Simulation summary

W(110) with adsorbed CH2CH2OH / rev-vdW-DF2 / total net Bader charge summed over the adsorbate atoms -0.48 e / ΔΦ (after minus before adsorption) at one adsorbate per 1.14 nm² -0.84 eV / highest harmonic vibrational frequency of the adsorbate 3574 1/cm
solid In(dmap)2Cl, hypothetical molecular crystal built by substitution into the Ga analogue's structure, P-1, 2 f.u. per primitive cell / r2SCAN+rVV10//rev-vdW-DF2 (remark: the same calculation in rev-vdW-DF2 missed its lab check on differences between like compounds) / sublimation energy at 0 K without ZPE 118.9 kJ/mol / molar enthalpy of sublimation at T = 298 K, taken as the electronic sublimation energy minus 2RT 113.9 kJ/mol
o-HfO2 (Pca21), F_O–Al_Hf pair, ground-state configuration in each charge state / DD-r2SCAN (remark: not checked against measurements) / defect relaxation volume for q = 0 -2.1 Å3 / rate of change of formation energy with (001) in-plane biaxial tensile strain at charge 0 49 meV/% / slope of defect formation energy vs. axial tensile strain, uniaxial stress in the [100] direction, q = 0 -22 meV/%
amorphous InGaZnO4 of low density (4.75 g/cm³), O atom (bonded to 1 In, 1 Ga and 1 Zn; 2.54 Å from the defect) at interstitial H (charge -1; as a hydroxyl; nearest metals Zn at 2.3 Å, Ga at 2.3 Å, In at 2.6 Å, In at 2.8 Å and In at 2.8 Å) / r2SCAN meta-GGA (remark: such values missed their lab check; a learned potential made the glass; it may ionize in a larger cell; metals trap two of the electrons, and in HSE06 such forms are almost never as stable as charge +1; includes a lasting rearrangement of the glass) / ¹⁷O C_Q 5.00 MHz / quadrupolar asymmetry 0.41